Relaxed structures from a DFT study of these cases:
- the (10-13)[1-210] symmetric tilt grain boundary in hcp Ru; pulled along its normal at 0 K with the lateral lattice held, 44-site bicrystal 2.7 Å across at its narrowest with boundaries 13 Å apart
- a perfect crystal of hcp Ru; pulled normal to (10-13) at 0 K with the lateral lattice held and no shear, in its smallest cell

They can include metastable forms, forms that only their symmetry keeps from distorting, and reference structures, such as a clean host or a free molecule. Many lattices were held, and may come from another functional. Learned potentials proposed many of the starting structures, and made any amorphous part.

A periodic cell (44 Ru atoms), relaxed in r2SCAN with the lattice held, which leaves a compressive stress of 0.0 GPa along z:
44
Lattice="2.7082 0 0 -1.3541 8.2297 0 0 0 26.9897" pbc="T T T"
Ru 2.026 3.554 0.006
Ru -0.683 7.331 0.006
Ru 2.026 1.077 1.263
Ru 0.672 5.494 1.339
Ru 0.672 3.089 2.334
Ru -0.682 7.553 2.627
Ru -0.682 5.109 3.588
Ru 2.026 1.347 3.853
Ru 0.672 7.116 4.831
Ru 0.673 3.343 5.015
Ru 0.672 0.897 6.047
Ru -0.682 5.337 6.241
Ru 2.026 2.895 7.266
Ru 0.673 7.335 7.46
Ru 0.672 4.889 8.493
Ru 0.672 1.116 8.677
Ru -0.681 6.885 9.654
Ru 2.027 3.123 9.919
Ru 2.027 0.678 10.88
Ru 0.674 5.142 11.173
Ru 0.674 2.737 12.168
Ru -0.681 7.154 12.245
Ru 2.028 0.9 13.501
Ru -0.68 4.677 13.501
Ru 0.674 2.737 14.835
Ru -0.681 7.154 14.758
Ru 0.674 5.142 15.83
Ru 2.027 0.677 16.122
Ru 2.027 3.122 17.083
Ru -0.681 6.884 17.348
Ru 0.673 1.115 18.326
Ru 0.673 4.888 18.51
Ru 0.674 7.334 19.543
Ru 2.027 2.894 19.736
Ru -0.681 5.337 20.761
Ru 0.672 0.896 20.955
Ru 0.673 3.342 21.987
Ru 0.673 7.115 22.172
Ru 2.026 1.346 23.149
Ru -0.682 5.108 23.414
Ru -0.681 7.552 24.375
Ru 0.672 3.088 24.668
Ru 2.027 1.076 25.739
Ru 0.672 5.494 25.662

A periodic cell (44 Ru atoms), relaxed in r2SCAN with the lattice held, which leaves a tensile stress of 16.2 GPa along z:
44
Lattice="2.7082 0 0 -1.3541 8.2297 0 0 0 27.7994" pbc="T T T"
Ru 2.027 3.522 0.009
Ru -0.681 7.325 0.008
Ru 2.028 1.045 1.307
Ru 0.673 5.467 1.38
Ru 0.674 3.066 2.413
Ru -0.68 7.53 2.707
Ru -0.68 5.091 3.696
Ru 2.027 1.329 3.968
Ru 0.673 7.104 4.976
Ru 0.674 3.329 5.171
Ru 0.672 0.889 6.229
Ru -0.682 5.331 6.429
Ru 2.026 2.891 7.485
Ru 0.672 7.333 7.685
Ru 0.67 4.893 8.743
Ru 0.671 1.118 8.938
Ru -0.683 6.893 9.946
Ru 2.025 3.132 10.218
Ru 2.024 0.693 11.206
Ru 0.671 5.157 11.501
Ru 0.671 2.757 12.533
Ru -0.683 7.179 12.607
Ru 2.025 0.901 13.906
Ru -0.684 4.704 13.906
Ru -0.685 7.18 15.207
Ru 0.67 2.758 15.28
Ru 0.67 5.159 16.312
Ru 2.023 0.696 16.607
Ru 2.024 3.135 17.595
Ru -0.684 6.896 17.868
Ru 0.67 1.121 18.875
Ru 0.669 4.897 19.071
Ru 0.671 7.337 20.129
Ru 2.025 2.894 20.329
Ru -0.683 5.334 21.385
Ru 0.671 0.892 21.585
Ru 0.672 3.332 22.643
Ru 0.672 7.108 22.838
Ru 2.025 1.332 23.846
Ru -0.682 5.093 24.118
Ru -0.681 7.532 25.107
Ru 0.672 3.068 25.402
Ru 0.672 5.468 26.434
Ru 2.026 1.046 26.507

A periodic cell (44 Ru atoms), relaxed in r2SCAN with the lattice held, which leaves a tensile stress of 28.3 GPa along z:
44
Lattice="2.7082 0 0 -1.3541 8.2297 0 0 0 28.6091" pbc="T T T"
Ru 2.031 3.501 0.005
Ru -0.678 7.321 0.004
Ru 2.03 1.014 1.349
Ru 0.676 5.445 1.424
Ru 0.675 3.048 2.477
Ru -0.678 7.513 2.788
Ru -0.679 5.077 3.794
Ru 2.029 1.323 4.08
Ru 0.675 7.101 5.115
Ru 0.675 3.326 5.327
Ru 0.674 0.89 6.401
Ru -0.68 5.339 6.619
Ru 2.028 2.899 7.695
Ru 0.674 7.348 7.911
Ru 0.673 4.911 8.986
Ru 0.674 1.136 9.198
Ru -0.68 6.914 10.233
Ru 2.028 3.159 10.518
Ru 2.028 0.723 11.525
Ru 0.673 5.188 11.835
Ru 0.674 2.791 12.889
Ru -0.68 7.222 12.963
Ru 2.029 0.915 14.309
Ru -0.68 4.735 14.307
Ru 0.676 2.791 15.73
Ru -0.679 7.221 15.654
Ru 0.676 5.188 16.783
Ru 2.029 0.722 17.093
Ru 2.03 3.158 18.099
Ru -0.677 6.912 18.384
Ru 0.676 1.135 19.419
Ru 0.676 4.91 19.632
Ru 0.678 7.346 20.706
Ru 2.031 2.897 20.923
Ru -0.677 5.338 21.999
Ru 0.677 0.888 22.216
Ru 0.678 3.324 23.291
Ru 0.678 7.1 23.503
Ru 2.031 1.322 24.538
Ru -0.677 5.076 24.823
Ru -0.677 7.513 25.83
Ru 0.677 3.047 26.139
Ru 0.676 5.444 27.193
Ru 2.031 1.014 27.268

A periodic cell (44 Ru atoms), relaxed in r2SCAN with the lattice held, which leaves a tensile stress of 36.4 GPa along z:
44
Lattice="2.7082 0 0 -1.3541 8.2297 0 0 0 29.4188" pbc="T T T"
Ru -0.677 7.315 0.003
Ru 2.031 0.964 1.406
Ru 0.677 5.412 1.492
Ru 0.679 3.016 2.516
Ru -0.676 7.486 2.879
Ru -0.676 5.05 3.88
Ru 2.032 1.316 4.189
Ru 0.678 7.083 5.249
Ru 0.679 3.31 5.497
Ru 0.679 0.875 6.568
Ru -0.676 5.339 6.834
Ru 2.033 2.896 7.884
Ru 0.679 7.361 8.148
Ru 0.679 4.926 9.22
Ru 0.679 1.153 9.468
Ru -0.675 6.92 10.528
Ru 2.034 3.187 10.837
Ru 2.033 0.75 11.837
Ru 0.678 5.22 12.202
Ru 0.68 2.825 13.225
Ru -0.675 7.273 13.311
Ru 2.032 0.923 14.715
Ru -0.676 4.748 14.721
Ru -0.676 7.273 16.114
Ru 0.679 2.824 16.199
Ru 0.677 5.217 17.224
Ru 2.032 0.749 17.591
Ru 2.032 3.188 18.59
Ru -0.676 6.923 18.901
Ru 0.677 1.154 19.961
Ru 0.677 4.926 20.208
Ru 0.677 7.362 21.276
Ru 2.031 2.898 21.542
Ru -0.678 5.341 22.596
Ru 0.677 0.878 22.86
Ru 0.677 3.313 23.929
Ru 0.677 7.085 24.175
Ru 2.031 1.316 25.235
Ru -0.678 5.051 25.546
Ru -0.677 7.489 26.545
Ru 0.677 3.021 26.912
Ru 0.676 5.414 27.937
Ru 2.031 0.965 28.022
Ru 2.032 3.489 29.413

A periodic cell (44 Ru atoms), relaxed in r2SCAN with the lattice held, which leaves a tensile stress of 36.3 GPa along z:
44
Lattice="2.7082 0 0 -1.3541 8.2297 0 0 0 29.8236" pbc="T T T"
Ru 2.035 0.882 1.398
Ru 0.68 5.42 1.42
Ru 0.681 3 2.268
Ru -0.673 7.427 2.902
Ru -0.673 4.94 3.773
Ru 2.035 1.345 4.165
Ru 0.681 7.085 5.246
Ru 0.68 3.29 5.691
Ru 0.681 0.828 6.506
Ru -0.674 5.34 6.852
Ru 2.036 2.909 8.035
Ru 0.681 7.413 8.396
Ru 0.682 4.952 9.197
Ru 0.681 1.161 9.634
Ru -0.673 6.903 10.736
Ru 2.035 3.318 11.146
Ru 2.036 0.825 11.982
Ru 0.681 5.248 12.656
Ru 0.683 2.824 13.492
Ru -0.672 7.378 13.499
Ru 2.037 0.905 15.119
Ru -0.671 4.748 15.108
Ru -0.672 7.258 16.421
Ru 0.683 2.817 16.48
Ru 0.683 5.2 17.584
Ru 2.037 0.737 17.887
Ru 2.037 3.181 18.899
Ru -0.671 6.939 19.206
Ru 0.683 1.159 20.267
Ru 0.683 4.918 20.488
Ru 0.683 7.357 21.572
Ru 2.037 2.9 21.858
Ru -0.671 5.343 22.882
Ru 0.683 0.887 23.168
Ru 0.683 3.326 24.251
Ru 0.683 7.084 24.472
Ru 2.037 1.304 25.533
Ru -0.672 5.062 25.842
Ru -0.671 7.506 26.852
Ru 0.683 3.04 27.158
Ru 2.037 0.983 28.323
Ru 0.681 5.424 28.26
Ru 2.035 3.492 29.636
Ru -0.673 7.332 29.63

A periodic cell (44 Ru atoms), relaxed in r2SCAN with the lattice held, which leaves a tensile stress of 37.6 GPa along z:
44
Lattice="2.7082 0 0 -1.3541 8.2297 0 0 0 29.6212" pbc="T T T"
Ru 2.029 0.948 1.417
Ru 0.674 5.406 1.506
Ru 0.675 3.01 2.5
Ru -0.679 7.478 2.9
Ru -0.679 5.039 3.889
Ru 2.029 1.317 4.21
Ru 0.675 7.078 5.274
Ru 0.676 3.305 5.543
Ru 0.676 0.869 6.6
Ru -0.678 5.342 6.887
Ru 2.031 2.897 7.919
Ru 0.677 7.368 8.207
Ru 0.677 4.93 9.27
Ru 0.678 1.16 9.532
Ru -0.676 6.922 10.597
Ru 2.032 3.196 10.916
Ru 2.032 0.758 11.908
Ru 0.678 5.229 12.293
Ru 0.679 2.834 13.301
Ru -0.676 7.288 13.389
Ru 2.033 0.925 14.804
Ru -0.675 4.749 14.814
Ru -0.675 7.29 16.225
Ru 0.68 2.833 16.314
Ru 0.679 5.227 17.314
Ru 2.033 0.759 17.71
Ru 2.034 3.199 18.7
Ru -0.675 6.924 19.022
Ru 0.679 1.162 20.086
Ru 0.679 4.933 20.35
Ru 0.679 7.369 21.407
Ru 2.033 2.898 21.696
Ru -0.675 5.342 22.728
Ru 0.678 0.873 23.018
Ru 0.679 3.311 24.081
Ru 0.678 7.08 24.34
Ru 2.032 1.315 25.404
Ru -0.677 5.044 25.725
Ru -0.677 7.484 26.718
Ru 0.678 3.014 27.1
Ru 0.676 5.408 28.113
Ru 2.03 0.953 28.201
Ru 2.03 3.49 29.609
Ru -0.678 7.315 29.607

A periodic cell (44 Ru atoms), relaxed in PBEsol with the lattice held, which leaves a compressive stress of 0.2 GPa along z:
44
Lattice="2.6925 0 0 -1.3462 8.182 0 0 0 26.8334" pbc="T T T"
Ru 2.019 3.534 -0.002
Ru -0.674 7.301 -0.002
Ru 2.02 1.076 1.249
Ru 0.673 5.469 1.323
Ru 0.673 3.076 2.316
Ru -0.672 7.509 2.604
Ru -0.672 5.079 3.559
Ru 2.019 1.339 3.821
Ru 0.674 7.073 4.795
Ru 0.674 3.322 4.979
Ru 0.673 0.888 6.004
Ru -0.673 5.303 6.197
Ru 2.02 2.874 7.216
Ru 0.674 7.288 7.409
Ru 0.673 4.855 8.434
Ru 0.674 1.103 8.618
Ru -0.672 6.837 9.592
Ru 2.021 3.098 9.855
Ru 2.02 0.667 10.809
Ru 0.675 5.101 11.098
Ru 0.675 2.708 12.091
Ru -0.672 7.101 12.164
Ru 2.022 0.875 13.415
Ru -0.671 4.643 13.415
Ru 0.675 2.708 14.739
Ru -0.672 7.102 14.666
Ru 0.676 5.101 15.732
Ru 2.021 0.667 16.021
Ru 2.021 3.098 16.976
Ru -0.671 6.837 17.238
Ru 0.675 1.103 18.211
Ru 0.674 4.855 18.396
Ru 0.675 7.288 19.421
Ru 2.021 2.874 19.614
Ru -0.672 5.303 20.632
Ru 0.674 0.888 20.826
Ru 0.675 3.322 21.851
Ru 0.674 7.073 22.035
Ru 2.02 1.339 23.009
Ru -0.672 5.079 23.271
Ru -0.672 7.51 24.226
Ru 0.673 3.076 24.515
Ru 0.673 5.469 25.507
Ru 2.02 1.076 25.581

A periodic cell (44 Ru atoms), relaxed in PBEsol with the lattice held, which leaves a tensile stress of 16.6 GPa along z:
44
Lattice="2.6925 0 0 -1.3462 8.182 0 0 0 27.6384" pbc="T T T"
Ru 2.012 3.507 -0.003
Ru -0.682 7.298 -0.002
Ru 2.011 1.052 1.291
Ru 0.664 5.448 1.362
Ru 0.665 3.06 2.393
Ru -0.68 7.493 2.682
Ru -0.681 5.068 3.666
Ru 2.011 1.328 3.934
Ru 0.666 7.069 4.938
Ru 0.666 3.315 5.133
Ru 0.665 0.887 6.183
Ru -0.681 5.304 6.383
Ru 2.012 2.877 7.433
Ru 0.666 7.293 7.632
Ru 0.665 4.866 8.683
Ru 0.665 1.112 8.878
Ru -0.681 6.853 9.881
Ru 2.011 3.113 10.15
Ru 2.011 0.688 11.133
Ru 0.665 5.121 11.422
Ru 0.666 2.732 12.454
Ru -0.681 7.129 12.524
Ru 2.012 0.883 13.817
Ru -0.681 4.674 13.817
Ru -0.68 7.129 15.111
Ru 0.666 2.732 15.181
Ru 0.666 5.121 16.212
Ru 2.012 0.687 16.502
Ru 2.012 3.112 17.485
Ru -0.681 6.853 17.753
Ru 0.666 1.112 18.757
Ru 0.665 4.866 18.952
Ru 0.666 7.293 20.003
Ru 2.012 2.877 20.202
Ru -0.68 5.304 21.252
Ru 0.666 0.888 21.451
Ru 0.667 3.315 22.501
Ru 0.666 7.069 22.697
Ru 2.012 1.328 23.701
Ru -0.681 5.068 23.969
Ru -0.68 7.494 24.952
Ru 0.665 3.061 25.242
Ru 2.012 1.052 26.344
Ru 0.665 5.449 26.273

A periodic cell (44 Ru atoms), relaxed in PBEsol with the lattice held, which leaves a tensile stress of 29.3 GPa along z:
44
Lattice="2.6925 0 0 -1.3462 8.182 0 0 0 28.4434" pbc="T T T"
Ru 2.01 3.479 0.002
Ru -0.683 7.284 0
Ru 2.01 1.016 1.335
Ru 0.663 5.42 1.408
Ru 0.664 3.034 2.465
Ru -0.682 7.47 2.765
Ru -0.682 5.047 3.769
Ru 2.011 1.313 4.048
Ru 0.665 7.056 5.08
Ru 0.665 3.303 5.292
Ru 0.664 0.878 6.359
Ru -0.681 5.3 6.574
Ru 2.011 2.873 7.646
Ru 0.665 7.296 7.86
Ru 0.664 4.871 8.927
Ru 0.664 1.118 9.14
Ru -0.682 6.861 10.171
Ru 2.01 3.127 10.451
Ru 2.01 0.704 11.454
Ru 0.663 5.139 11.756
Ru 0.664 2.753 12.812
Ru -0.683 7.157 12.884
Ru 2.01 0.887 14.221
Ru -0.683 4.694 14.222
Ru 0.664 2.753 15.63
Ru -0.682 7.157 15.558
Ru 0.663 5.139 16.686
Ru 2.01 0.703 16.987
Ru 2.01 3.126 17.991
Ru -0.682 6.86 18.27
Ru 0.664 1.117 19.302
Ru 0.664 4.871 19.514
Ru 0.665 7.295 20.582
Ru 2.011 2.873 20.796
Ru -0.681 5.3 21.867
Ru 0.664 0.878 22.082
Ru 0.665 3.302 23.149
Ru 0.665 7.055 23.363
Ru 2.011 1.312 24.394
Ru -0.682 5.046 24.673
Ru -0.681 7.469 25.677
Ru 0.664 3.033 25.978
Ru 0.663 5.419 27.033
Ru 2.01 1.016 27.106

A periodic cell (44 Ru atoms), relaxed in PBEsol with the lattice held, which leaves a tensile stress of 37.9 GPa along z:
44
Lattice="2.6925 0 0 -1.3462 8.182 0 0 0 29.2484" pbc="T T T"
Ru 2.009 3.46 0.001
Ru 2.008 0.968 1.38
Ru 0.662 5.387 1.464
Ru 0.663 3.004 2.502
Ru -0.684 7.444 2.851
Ru -0.684 5.017 3.852
Ru 2.008 1.3 4.156
Ru 0.663 7.036 5.211
Ru 0.663 3.288 5.455
Ru 0.663 0.862 6.52
Ru -0.683 5.299 6.779
Ru 2.01 2.868 7.834
Ru 0.664 7.304 8.093
Ru 0.663 4.879 9.158
Ru 0.663 1.131 9.403
Ru -0.682 6.866 10.458
Ru 2.01 3.148 10.762
Ru 2.01 0.723 11.763
Ru 0.663 5.164 12.111
Ru 0.665 2.78 13.149
Ru -0.682 7.199 13.233
Ru 2.01 0.899 14.617
Ru -0.682 4.707 14.619
Ru -0.682 7.199 16.005
Ru 0.665 2.779 16.089
Ru 0.663 5.164 17.125
Ru 2.01 0.723 17.475
Ru 2.01 3.149 18.476
Ru -0.682 6.866 18.779
Ru 0.664 1.13 19.834
Ru 0.664 4.879 20.08
Ru 0.664 7.305 21.144
Ru 2.01 2.868 21.403
Ru -0.682 5.299 22.459
Ru 0.663 0.862 22.717
Ru 0.664 3.287 23.781
Ru 0.664 7.036 24.028
Ru 2.009 1.301 25.083
Ru -0.684 5.017 25.386
Ru -0.683 7.442 26.387
Ru 0.663 3.002 26.736
Ru 0.662 5.387 27.772
Ru 2.009 0.967 27.856
Ru -0.684 7.268 29.244

A periodic cell (44 Ru atoms), relaxed in PBEsol with the lattice held, which leaves a tensile stress of 36.2 GPa along z:
44
Lattice="2.6925 0 0 -1.3462 8.182 0 0 0 30.0534" pbc="T T T"
Ru 2.012 0.937 1.192
Ru 0.665 5.416 1.201
Ru 0.665 3.02 2.092
Ru -0.681 7.434 2.674
Ru -0.681 4.966 3.504
Ru 2.011 1.367 4.011
Ru 0.664 7.046 4.956
Ru 0.666 3.369 5.62
Ru 0.665 0.857 6.248
Ru -0.68 5.333 7.141
Ru 2.013 2.841 7.85
Ru 0.668 7.311 8.757
Ru 0.667 4.798 9.372
Ru 0.668 1.119 10.061
Ru -0.678 6.798 10.993
Ru 2.015 3.2 11.513
Ru 2.015 0.731 12.339
Ru 0.669 5.146 12.929
Ru 0.669 2.748 13.813
Ru -0.678 7.229 13.823
Ru 2.015 0.87 15.32
Ru -0.677 4.683 15.344
Ru -0.677 7.162 16.638
Ru 0.669 2.753 16.716
Ru 0.669 5.135 17.811
Ru 2.015 0.697 18.102
Ru 2.015 3.128 19.119
Ru -0.678 6.869 19.409
Ru 0.668 1.12 20.459
Ru 0.668 4.863 20.677
Ru 0.668 7.293 21.752
Ru 2.014 2.866 22.005
Ru -0.679 5.299 23.065
Ru 0.667 0.871 23.317
Ru 0.667 3.3 24.39
Ru 0.668 7.044 24.61
Ru 2.013 1.296 25.66
Ru -0.679 5.036 25.95
Ru -0.68 7.467 26.967
Ru 0.666 3.03 27.261
Ru 2.012 1.002 28.428
Ru 0.666 5.412 28.353
Ru 2.012 3.482 29.726
Ru -0.681 7.296 29.752

A periodic cell (44 Ru atoms), relaxed in PBEsol with the lattice held, which leaves a tensile stress of 40.4 GPa along z:
44
Lattice="2.6925 0 0 -1.3462 8.182 0 0 0 29.6509" pbc="T T T"
Ru 2.003 3.456 0.004
Ru 2.005 0.939 1.409
Ru 0.657 5.372 1.5
Ru 0.658 2.988 2.5
Ru -0.688 7.429 2.897
Ru -0.688 4.998 3.881
Ru 2.004 1.298 4.21
Ru 0.658 7.023 5.269
Ru 0.658 3.281 5.551
Ru 0.659 0.852 6.591
Ru -0.687 5.301 6.897
Ru 2.006 2.867 7.917
Ru 0.659 7.315 8.224
Ru 0.659 4.885 9.268
Ru 0.659 1.145 9.544
Ru -0.686 6.872 10.603
Ru 2.006 3.168 10.93
Ru 2.006 0.736 11.916
Ru 0.659 5.179 12.3
Ru 0.66 2.797 13.315
Ru -0.687 7.226 13.404
Ru 2.005 0.909 14.799
Ru -0.687 4.712 14.803
Ru -0.688 7.236 16.236
Ru 0.659 2.796 16.325
Ru 0.658 5.185 17.307
Ru 2.004 0.745 17.725
Ru 2.004 3.176 18.703
Ru -0.688 6.867 19.032
Ru 0.657 1.145 20.092
Ru 0.658 4.89 20.386
Ru 0.658 7.319 21.415
Ru 2.004 2.866 21.721
Ru -0.689 5.3 22.748
Ru 0.657 0.85 23.051
Ru 0.657 3.281 24.092
Ru 0.657 7.025 24.374
Ru 2.003 1.299 25.436
Ru -0.69 4.997 25.758
Ru -0.689 7.428 26.744
Ru 0.658 2.985 27.139
Ru 0.657 5.372 28.14
Ru 2.003 0.939 28.23
Ru -0.689 7.258 29.644

A periodic cell (44 Ru atoms), relaxed in PBEsol with the lattice held, which leaves a tensile stress of 38.9 GPa along z:
44
Lattice="2.6925 0 0 -1.3462 8.182 0 0 0 29.8522" pbc="T T T"
Ru 2.001 3.455 0.179
Ru -0.691 7.27 0.201
Ru 2.002 0.97 1.502
Ru 0.654 5.38 1.575
Ru 0.655 3.005 2.674
Ru -0.691 7.447 2.969
Ru -0.691 5.016 3.984
Ru 2.001 1.281 4.29
Ru 0.655 7.024 5.345
Ru 0.655 3.289 5.577
Ru 0.655 0.86 6.652
Ru -0.691 5.295 6.944
Ru 2.002 2.864 7.961
Ru 0.656 7.298 8.253
Ru 0.656 4.869 9.329
Ru 0.656 1.135 9.561
Ru -0.69 6.878 10.616
Ru 2.002 3.142 10.924
Ru 2.003 0.712 11.936
Ru 0.657 5.154 12.231
Ru 0.657 2.779 13.332
Ru -0.689 7.19 13.405
Ru 2.004 0.888 14.703
Ru -0.689 4.704 14.724
Ru 0.658 2.777 16.312
Ru -0.689 7.298 16.294
Ru 0.657 5.19 17.155
Ru 2.003 0.789 17.809
Ru 2.003 3.27 18.655
Ru -0.689 6.843 19.084
Ru 0.657 1.147 20.141
Ru 0.658 4.894 20.622
Ru 0.657 7.356 21.399
Ru 2.005 2.862 21.823
Ru -0.689 5.301 22.946
Ru 0.657 0.804 23.364
Ru 0.656 3.266 24.147
Ru 0.658 7.015 24.63
Ru 2.003 1.319 25.681
Ru -0.69 4.895 26.102
Ru -0.69 7.373 26.961
Ru 0.656 2.972 27.6
Ru 0.655 5.384 28.448
Ru 2.002 0.868 28.471

A periodic cell (44 Ru atoms), relaxed in RPBE with the lattice held, which leaves a compressive stress of 0.2 GPa along z:
44
Lattice="2.7352 0 0 -1.3676 8.3118 0 0 0 27.2592" pbc="T T T"
Ru 2.05 3.584 0.003
Ru -0.687 7.405 0.004
Ru 2.05 1.083 1.275
Ru 0.682 5.546 1.351
Ru 0.682 3.116 2.357
Ru -0.685 7.623 2.651
Ru -0.685 5.154 3.622
Ru 2.049 1.355 3.889
Ru 0.682 7.181 4.877
Ru 0.683 3.37 5.064
Ru 0.681 0.899 6.105
Ru -0.687 5.384 6.301
Ru 2.049 2.916 7.336
Ru 0.681 7.402 7.532
Ru 0.68 4.931 8.574
Ru 0.68 1.119 8.761
Ru -0.687 6.945 9.748
Ru 2.047 3.146 10.016
Ru 2.048 0.677 10.986
Ru 0.68 5.184 11.28
Ru 0.68 2.754 12.287
Ru -0.688 7.217 12.362
Ru 2.049 0.895 13.634
Ru -0.688 4.715 13.634
Ru -0.688 7.217 14.904
Ru 0.68 2.753 14.98
Ru 0.68 5.184 15.987
Ru 2.048 0.677 16.281
Ru 2.047 3.146 17.252
Ru -0.687 6.945 17.519
Ru 0.68 1.119 18.506
Ru 0.679 4.93 18.693
Ru 0.681 7.401 19.735
Ru 2.049 2.916 19.931
Ru -0.686 5.384 20.966
Ru 0.681 0.898 21.162
Ru 0.682 3.37 22.204
Ru 0.681 7.181 22.39
Ru 2.049 1.355 23.378
Ru -0.686 5.154 23.645
Ru -0.686 7.624 24.616
Ru 0.682 3.116 24.91
Ru 0.682 5.546 25.917
Ru 2.05 1.083 25.992

A periodic cell (44 Ru atoms), relaxed in RPBE with the lattice held, which leaves a tensile stress of 14.2 GPa along z:
44
Lattice="2.7352 0 0 -1.3676 8.3118 0 0 0 28.077" pbc="T T T"
Ru 2.047 3.555 0.004
Ru -0.689 7.401 0.003
Ru 2.046 1.055 1.318
Ru 0.679 5.523 1.391
Ru 0.679 3.097 2.436
Ru -0.689 7.604 2.731
Ru -0.689 5.14 3.729
Ru 2.047 1.342 4.004
Ru 0.68 7.174 5.021
Ru 0.68 3.361 5.22
Ru 0.679 0.896 6.287
Ru -0.688 5.383 6.489
Ru 2.047 2.918 7.556
Ru 0.68 7.405 7.759
Ru 0.679 4.94 8.825
Ru 0.679 1.127 9.023
Ru -0.688 6.96 10.042
Ru 2.047 3.16 10.316
Ru 2.047 0.697 11.314
Ru 0.679 5.204 11.61
Ru 0.68 2.778 12.655
Ru -0.688 7.246 12.727
Ru 2.047 0.901 14.042
Ru -0.689 4.746 14.041
Ru 0.679 2.778 15.429
Ru -0.688 7.246 15.357
Ru 0.679 5.205 16.474
Ru 2.046 0.698 16.77
Ru 2.046 3.161 17.767
Ru -0.688 6.96 18.042
Ru 0.679 1.127 19.06
Ru 0.678 4.94 19.258
Ru 0.679 7.405 20.325
Ru 2.046 2.918 20.528
Ru -0.689 5.383 21.594
Ru 0.678 0.896 21.797
Ru 0.679 3.36 22.864
Ru 0.679 7.174 23.062
Ru 2.046 1.342 24.08
Ru -0.689 5.14 24.355
Ru -0.689 7.603 25.353
Ru 0.679 3.097 25.649
Ru 0.678 5.523 26.694
Ru 2.046 1.054 26.765

A periodic cell (44 Ru atoms), relaxed in RPBE with the lattice held, which leaves a tensile stress of 24.9 GPa along z:
44
Lattice="2.7352 0 0 -1.3676 8.3118 0 0 0 28.8948" pbc="T T T"
Ru -0.686 7.392 -0.001
Ru 2.048 1.019 1.362
Ru 0.68 5.495 1.434
Ru 0.682 3.073 2.501
Ru -0.686 7.581 2.812
Ru -0.686 5.12 3.828
Ru 2.049 1.329 4.115
Ru 0.682 7.163 5.161
Ru 0.682 3.35 5.378
Ru 0.683 0.888 6.46
Ru -0.685 5.383 6.681
Ru 2.051 2.916 7.767
Ru 0.683 7.41 7.986
Ru 0.683 4.948 9.071
Ru 0.683 1.135 9.286
Ru -0.683 6.97 10.332
Ru 2.052 3.177 10.619
Ru 2.052 0.716 11.636
Ru 0.684 5.226 11.946
Ru 0.685 2.803 13.013
Ru -0.683 7.278 13.086
Ru 2.052 0.907 14.448
Ru -0.683 4.767 14.451
Ru -0.683 7.278 15.808
Ru 0.685 2.803 15.882
Ru 0.684 5.224 16.95
Ru 2.052 0.715 17.26
Ru 2.051 3.177 18.275
Ru -0.684 6.97 18.564
Ru 0.683 1.135 19.61
Ru 0.683 4.948 19.824
Ru 0.683 7.41 20.908
Ru 2.05 2.916 21.129
Ru -0.685 5.382 22.214
Ru 0.682 0.888 22.435
Ru 0.682 3.351 23.518
Ru 0.682 7.163 23.733
Ru 2.048 1.328 24.78
Ru -0.686 5.12 25.067
Ru -0.687 7.583 26.082
Ru 0.681 3.074 26.393
Ru 2.048 1.019 27.534
Ru 0.68 5.495 27.462
Ru 2.048 3.531 28.89

A periodic cell (44 Ru atoms), relaxed in RPBE with the lattice held, which leaves a tensile stress of 31.9 GPa along z:
44
Lattice="2.7352 0 0 -1.3676 8.3118 0 0 0 29.7126" pbc="T T T"
Ru 2.046 3.519 0.003
Ru 2.047 0.969 1.416
Ru 0.679 5.464 1.504
Ru 0.68 3.045 2.536
Ru -0.688 7.557 2.906
Ru -0.687 5.094 3.913
Ru 2.047 1.322 4.228
Ru 0.68 7.146 5.3
Ru 0.68 3.337 5.553
Ru 0.68 0.876 6.627
Ru -0.687 5.386 6.899
Ru 2.048 2.917 7.958
Ru 0.681 7.426 8.231
Ru 0.68 4.964 9.309
Ru 0.681 1.155 9.558
Ru -0.687 6.981 10.629
Ru 2.048 3.208 10.944
Ru 2.048 0.743 11.952
Ru 0.68 5.256 12.315
Ru 0.681 2.838 13.356
Ru -0.687 7.331 13.443
Ru -0.686 4.783 14.848
Ru 2.047 0.92 14.853
Ru -0.688 7.333 16.274
Ru 0.681 2.839 16.362
Ru 0.68 5.26 17.393
Ru 2.048 0.746 17.762
Ru 2.048 3.209 18.771
Ru -0.687 6.98 19.084
Ru 0.68 1.156 20.155
Ru 0.68 4.965 20.41
Ru 0.68 7.427 21.485
Ru 2.048 2.916 21.757
Ru -0.687 5.385 22.814
Ru 0.68 0.876 23.088
Ru 0.681 3.338 24.167
Ru 0.68 7.146 24.417
Ru 2.047 1.321 25.488
Ru -0.687 5.095 25.801
Ru -0.688 7.557 26.811
Ru 0.68 3.043 27.168
Ru 0.679 5.463 28.212
Ru 2.047 0.971 28.299
Ru -0.688 7.381 29.709

A periodic cell (44 Ru atoms), relaxed in RPBE with the lattice held, which leaves a tensile stress of 33.8 GPa along z:
44
Lattice="2.7352 0 0 -1.3676 8.3118 0 0 0 30.1214" pbc="T T T"
Ru 2.048 0.937 1.451
Ru 0.679 5.457 1.531
Ru 0.68 3.036 2.507
Ru -0.687 7.542 2.959
Ru -0.688 5.069 3.933
Ru 2.047 1.326 4.277
Ru 0.68 7.139 5.358
Ru 0.68 3.331 5.663
Ru 0.68 0.866 6.689
Ru -0.687 5.391 7.008
Ru 2.048 2.918 8.052
Ru 0.68 7.442 8.369
Ru 0.68 4.976 9.404
Ru 0.68 1.168 9.702
Ru -0.687 6.983 10.783
Ru 2.048 3.235 11.122
Ru 2.048 0.764 12.103
Ru 0.679 5.272 12.539
Ru 0.681 2.851 13.525
Ru -0.688 7.367 13.609
Ru 2.047 0.92 15.078
Ru -0.686 4.781 15.057
Ru -0.687 7.36 16.515
Ru 0.681 2.854 16.601
Ru 0.679 5.275 17.607
Ru 2.048 0.762 18.011
Ru 2.048 3.227 19.003
Ru -0.687 6.984 19.34
Ru 0.68 1.171 20.414
Ru 0.681 4.976 20.705
Ru 0.681 7.442 21.761
Ru 2.048 2.919 22.082
Ru -0.687 5.39 23.095
Ru 0.681 0.868 23.416
Ru 0.681 3.335 24.476
Ru 0.681 7.139 24.764
Ru 2.048 1.325 25.838
Ru -0.686 5.085 26.174
Ru -0.687 7.55 27.168
Ru 0.681 3.036 27.563
Ru 0.68 5.456 28.576
Ru 2.048 0.953 28.663
Ru 2.047 3.529 30.116
Ru -0.687 7.391 30.087
